Relaxed structures from a DFT study of interstitial Co in MgZnO2 (Pmc21)

They can include metastable forms and reference structures, such as a clean host or a free molecule. Learned potentials proposed many of the starting structures, and made any amorphous part.

A periodic cell (CoMg16O32Zn16, charge +3, net moment 4 μB), relaxed in DD-RSH-CAM with forces of up to 0.12 eV/Å left:
65
Lattice="-6.5291 5.614 5.1527 -6.5291 5.614 -5.1527 -6.5291 -5.614 5.1527" pbc="T T T"
Mg -6.54 4.696 -2.565
O -4.928 3.733 -2.002
O -8.179 3.778 -2.021
O -9.724 6.554 -1.887
Zn -11.418 3.754 -0.069
Mg -3.257 0.978 0.004
Zn -8.151 3.711 -0.047
Zn -4.887 3.771 -0.014
Zn -11.463 9.393 0.048
Mg -9.8 6.482 0.066
Mg -9.995 1.003 0.171
O -13.072 4.729 0.417
O -8.134 1.658 0.457
O -11.549 1.928 0.629
O -9.786 4.607 0.601
O -6.544 4.632 0.609
O -11.439 7.469 0.562
O -13.085 10.339 0.625
O -4.739 1.97 0.734
Mg -6.355 1.092 0.964
Mg -12.961 4.575 2.331
Zn -14.756 7.657 2.343
Mg -9.832 -0.97 2.577
Mg -6.57 -1.035 2.641
Mg -3.269 -0.899 2.561
Zn -14.662 1.858 2.602
Zn -11.493 1.891 2.615
Mg -9.803 4.661 2.568
Mg -6.526 4.664 2.577
Zn -11.418 7.495 2.558
Zn -8.269 1.915 2.683
Zn -4.689 2.006 2.733
O -6.507 0.952 2.959
O -8.209 -1.897 3.117
O -4.887 -1.861 3.103
O -9.842 0.914 3.112
O -8.168 3.768 3.135
O -13.188 6.454 3.052
O -13.078 0.94 3.232
O -11.435 3.768 3.156
O -4.876 3.841 3.226
O -9.841 6.521 3.188
O -14.632 4.006 3.298
O -16.088 6.489 3.345
Co -14.354 5.808 4.222
Mg -6.527 0.991 5.034
Zn -8.218 -1.855 5.108
Mg -9.842 0.97 5.087
Zn -11.453 3.784 5.123
Zn -8.188 3.833 5.122
Mg -6.586 -4.644 5.168
Mg -13.05 0.894 5.191
Zn -14.792 3.536 5.317
O -8.184 1.889 5.58
O -9.797 -0.86 5.748
O -16.29 4.724 5.746
O -13.223 4.831 5.662
O -8.176 -3.697 5.793
O -14.692 1.742 5.81
O -11.438 1.889 5.757
O -9.842 4.727 5.751
Mg -9.821 -0.918 7.689
Zn -11.46 1.883 7.72
Zn -14.704 1.799 7.794
O -13.028 0.914 8.353

A periodic cell (CoMg16O32Zn16, net moment 3 μB), relaxed in HSE06:
65
Lattice="-6.5291 5.614 5.1527 -6.5291 5.614 -5.1527 -6.5291 -5.614 5.1527" pbc="T T T"
Mg -6.401 4.766 -2.783
O -8.063 3.824 -2.322
O -4.918 3.776 -1.985
O -9.805 6.499 -1.93
Zn -7.48 3.87 -0.509
Mg -9.911 0.783 -0.048
Mg -6.578 0.928 0.043
Zn -11.576 3.726 -0.029
Zn -4.806 3.727 0.012
Mg -9.823 6.554 0.045
Zn -11.439 9.284 -0.04
Mg -3.294 1.008 0.053
Mg -13.063 6.53 0.064
O -13.025 10.34 0.456
O -11.465 1.828 0.593
O -4.948 1.858 0.628
O -6.329 4.835 0.643
O -11.453 7.454 0.629
O -13.114 4.673 0.655
O -8.292 1.575 0.783
Co -9.183 3.167 0.806
O -10.028 4.755 0.806
Mg -3.275 -0.947 2.532
Mg -9.787 -0.966 2.595
Mg -6.538 -0.967 2.586
Zn -14.709 1.85 2.617
Zn -4.909 1.841 2.611
Zn -11.418 1.883 2.595
Mg -13.091 4.641 2.621
Mg -6.547 4.66 2.6
Zn -14.708 7.458 2.556
Zn -11.474 7.501 2.611
Zn -8.16 1.789 2.819
Mg -9.856 4.737 2.837
O -4.908 3.726 3.147
O -8.158 -1.865 3.18
O -4.892 -1.862 3.168
O -13.054 0.926 3.179
O -14.714 3.728 3.201
O -11.474 3.737 3.224
O -8.187 3.741 3.209
O -16.337 6.496 3.158
O -13.094 6.52 3.215
O -9.82 6.617 3.25
O -9.849 0.884 3.252
O -6.506 0.873 3.255
Mg -6.585 -4.63 5.106
Zn -8.174 -1.887 5.159
Mg -9.83 0.934 5.209
Mg -13.024 1.045 5.152
Zn -14.716 3.723 5.178
Zn -8.162 3.742 5.223
Zn -11.458 3.76 5.197
O -14.706 1.836 5.746
O -8.176 1.837 5.718
O -9.819 4.732 5.703
O -8.18 -3.751 5.784
O -9.759 -0.933 5.776
O -11.41 1.909 5.778
O -16.373 4.597 5.781
O -13.091 4.675 5.782
Mg -9.802 -0.998 7.724
Zn -14.714 1.878 7.724
Zn -11.439 1.859 7.743
O -13.084 0.938 8.314

A periodic cell (CoMg16O32Zn16, net moment 1 μB), relaxed in HSE06:
65
Lattice="-6.5291 5.614 5.1527 -6.5291 5.614 -5.1527 -6.5291 -5.614 5.1527" pbc="T T T"
Mg -6.383 4.759 -2.753
Mg -9.788 4.65 -2.564
O -8.024 3.822 -2.273
O -4.899 3.753 -1.978
O -9.81 6.509 -1.934
Zn -7.58 4.022 -0.419
Zn -11.448 9.283 -0.051
Mg -9.936 0.799 -0.035
Mg -6.589 0.923 0.044
Mg -3.305 0.973 0.046
Zn -11.55 3.703 -0.012
Zn -4.777 3.718 0.004
Mg -13.079 6.535 0.043
Mg -9.829 6.544 0.044
O -13.021 10.326 0.485
O -11.522 1.796 0.605
O -4.954 1.855 0.612
O -13.114 4.673 0.644
O -6.248 4.864 0.621
O -11.462 7.453 0.62
O -8.294 1.554 0.727
Co -9.2 3.139 0.723
O -10.047 4.756 0.781
Mg -9.783 -0.963 2.588
Mg -6.547 -0.958 2.591
Zn -14.703 1.849 2.613
Zn -4.92 1.834 2.602
Zn -11.405 1.896 2.588
Mg -13.081 4.651 2.613
Mg -6.546 4.654 2.57
Zn -14.715 7.469 2.596
Zn -11.465 7.48 2.6
Zn -8.194 1.851 2.726
Mg -9.832 4.689 2.757
O -4.905 3.723 3.134
O -8.164 -1.878 3.175
O -4.909 -1.859 3.169
O -13.053 0.931 3.192
O -6.541 0.898 3.229
O -14.706 3.73 3.198
O -11.472 3.746 3.239
O -16.346 6.493 3.161
O -13.093 6.531 3.223
O -9.822 6.58 3.239
O -9.844 0.881 3.254
O -8.157 3.766 3.261
Mg -6.611 -4.659 5.101
Zn -8.16 -1.9 5.157
Mg -9.812 0.938 5.211
Mg -13.002 1.077 5.157
Zn -14.714 3.726 5.178
Zn -8.164 3.737 5.243
Zn -11.437 3.775 5.208
O -14.706 1.833 5.744
O -8.201 -3.764 5.778
O -9.738 -0.936 5.775
O -8.173 1.84 5.761
O -11.387 1.922 5.786
O -16.38 4.59 5.774
O -13.088 4.67 5.785
O -9.809 4.722 5.769
Mg -9.796 -0.995 7.724
Zn -14.723 1.862 7.723
Zn -11.44 1.866 7.75
O -13.086 0.929 8.304

A periodic cell (CoMg16O32Zn16, net moment 1 μB), relaxed in DD-RSH-CAM with forces of up to 0.10 eV/Å left:
65
Lattice="-6.5291 5.614 5.1527 -6.5291 5.614 -5.1527 -6.5291 -5.614 5.1527" pbc="T T T"
Mg -6.395 4.749 -2.757
O -8.036 3.832 -2.276
O -4.904 3.759 -1.979
O -9.807 6.508 -1.929
Zn -7.573 4.05 -0.415
Mg -9.912 0.746 -0.045
Mg -6.593 0.922 0.049
Mg -3.287 0.972 0.04
Zn -4.789 3.721 0.012
Zn -11.607 3.753 -0.033
Mg -13.083 6.536 0.047
Zn -11.453 9.274 -0.044
Mg -9.839 6.531 0.05
O -13.013 10.343 0.49
O -11.443 1.842 0.599
O -4.938 1.844 0.611
O -6.231 4.888 0.633
O -11.469 7.446 0.624
Co -9.26 3.091 0.711
O -13.151 4.687 0.656
O -8.314 1.492 0.755
O -10.108 4.749 0.781
Mg -9.787 -0.965 2.589
Mg -6.55 -0.955 2.576
Mg -3.263 -0.951 2.571
Zn -14.704 1.849 2.616
Zn -4.914 1.838 2.603
Zn -11.411 1.891 2.61
Mg -13.088 4.658 2.62
Mg -6.538 4.668 2.574
Zn -14.707 7.477 2.585
Zn -11.463 7.479 2.609
Zn -8.175 1.822 2.739
Mg -9.841 4.701 2.74
O -4.906 3.726 3.142
O -8.163 -1.871 3.173
O -4.912 -1.853 3.159
O -13.05 0.922 3.19
O -6.525 0.885 3.24
O -14.71 3.733 3.198
O -11.472 3.751 3.232
O -8.167 3.759 3.235
O -16.34 6.49 3.163
O -13.094 6.53 3.228
O -9.814 6.577 3.239
O -9.842 0.879 3.256
Mg -6.559 -4.64 5.121
Zn -8.179 -1.899 5.158
Mg -9.813 0.934 5.209
Mg -12.995 1.079 5.157
Zn -14.714 3.716 5.18
Zn -8.159 3.749 5.226
Zn -11.43 3.781 5.203
O -14.705 1.821 5.746
O -8.175 1.845 5.747
O -8.176 -3.769 5.774
O -9.746 -0.935 5.777
O -11.386 1.926 5.777
O -16.385 4.566 5.781
O -13.085 4.667 5.779
O -9.805 4.73 5.76
Mg -9.799 -0.992 7.719
Zn -14.711 1.862 7.731
Zn -11.431 1.866 7.741
O -13.072 0.937 8.329

A periodic cell (CoMg16O32Zn16, net moment 3 μB), relaxed in DD-RSH-CAM with forces of up to 0.13 eV/Å left:
65
Lattice="-6.5291 5.614 5.1527 -6.5291 5.614 -5.1527 -6.5291 -5.614 5.1527" pbc="T T T"
Mg -6.363 4.778 -2.832
O -8.018 3.863 -2.522
O -4.917 3.776 -1.99
O -9.798 6.495 -1.928
Zn -7.597 3.941 -0.587
Zn -11.44 9.266 -0.075
Mg -9.851 0.734 -0.047
Zn -4.835 3.728 0.011
Zn -11.575 3.812 -0.038
Mg -6.62 0.941 0.067
Mg -3.282 1.018 0.059
Mg -13.062 6.524 0.087
Mg -9.83 6.515 0.065
O -12.986 10.373 0.406
O -4.951 1.849 0.623
O -11.34 1.894 0.591
O -6.318 4.843 0.601
O -11.457 7.454 0.63
O -13.146 4.675 0.674
O -8.32 1.409 0.924
Co -9.208 3.124 0.867
O -10.133 4.78 0.912
Mg -3.254 -0.942 2.507
Mg -9.79 -0.96 2.587
Mg -6.54 -0.956 2.573
Zn -14.702 1.85 2.618
Zn -4.909 1.829 2.607
Zn -11.411 1.89 2.63
Mg -13.102 4.653 2.637
Mg -6.559 4.665 2.557
Zn -14.702 7.5 2.554
Zn -11.472 7.501 2.615
Zn -8.158 1.725 2.87
Mg -9.898 4.77 2.866
O -4.92 3.721 3.116
O -8.158 -1.855 3.173
O -4.89 -1.845 3.155
O -13.044 0.926 3.163
O -14.724 3.728 3.207
O -8.227 3.725 3.153
O -16.323 6.485 3.154
O -13.101 6.533 3.227
O -9.879 0.862 3.301
O -6.476 0.853 3.294
O -11.496 3.739 3.251
O -9.813 6.646 3.27
Mg -6.514 -4.596 5.104
Mg -13.013 1.037 5.147
Zn -8.183 -1.888 5.156
Mg -9.835 0.916 5.238
Zn -14.712 3.706 5.188
Zn -11.459 3.761 5.215
Zn -8.152 3.761 5.225
O -14.704 1.814 5.745
O -8.176 1.834 5.692
O -9.824 4.747 5.677
O -8.145 -3.759 5.776
O -9.766 -0.955 5.78
O -11.408 1.906 5.788
O -16.387 4.554 5.777
O -13.091 4.669 5.781
Mg -9.807 -1.002 7.715
Zn -14.704 1.878 7.727
Zn -11.42 1.864 7.751
O -13.07 0.945 8.318

A periodic cell (CoMg16O32Zn16, charge +2, net moment 3 μB), relaxed in DD-RSH-CAM:
65
Lattice="-6.5291 5.614 5.1527 -6.5291 5.614 -5.1527 -6.5291 -5.614 5.1527" pbc="T T T"
Mg -6.531 4.776 -2.72
O -9.797 6.514 -2.046
O -8.064 3.71 -1.948
O -4.995 3.712 -1.946
Co -6.534 2.809 -0.917
Mg -9.828 6.582 -0.08
Zn -11.428 9.382 -0.091
Mg -9.785 0.944 -0.019
Mg -3.274 0.943 -0.016
Zn -11.483 3.729 -0.012
Mg -6.529 0.668 0.179
Zn -8.396 3.851 0.182
Zn -4.66 3.851 0.16
O -8.067 1.893 0.471
O -4.993 1.893 0.47
O -6.53 4.562 0.486
O -11.447 7.498 0.507
O -13.06 10.322 0.506
O -11.417 1.853 0.558
O -13.059 4.737 0.601
O -9.933 4.771 0.647
Zn -14.784 7.425 2.439
Zn -11.335 7.425 2.442
Mg -9.813 -0.979 2.544
Mg -3.245 -0.981 2.547
Zn -8.162 1.848 2.539
Zn -4.897 1.85 2.535
Zn -14.685 1.889 2.544
Zn -11.433 1.889 2.544
Mg -6.527 4.646 2.519
Mg -6.529 -1.055 2.616
Mg -16.277 4.678 2.613
Mg -13.06 4.688 2.574
Mg -9.844 4.68 2.615
O -13.059 0.939 3.142
O -9.791 0.9 3.107
O -6.529 0.872 3.065
O -8.179 3.745 3.052
O -4.881 3.743 3.058
O -8.201 -1.897 3.161
O -4.858 -1.897 3.161
O -14.667 3.761 3.17
O -11.452 3.761 3.171
O -16.319 6.534 3.178
O -9.799 6.535 3.181
O -13.06 6.622 3.267
Mg -6.529 -4.645 5.08
Zn -8.106 -1.885 5.141
Mg -13.059 0.908 5.101
Mg -6.529 0.95 5.056
Mg -9.762 0.967 5.074
Zn -14.715 3.65 5.148
Zn -11.403 3.649 5.149
Zn -8.16 3.768 5.06
O -8.171 -3.761 5.71
O -14.708 1.769 5.707
O -11.41 1.769 5.707
O -8.142 1.884 5.656
O -16.325 4.675 5.729
O -9.792 4.674 5.729
O -9.658 -0.845 5.798
O -13.059 4.491 5.818
Zn -14.69 1.838 7.695
Zn -11.428 1.838 7.694
O -13.059 0.89 8.267
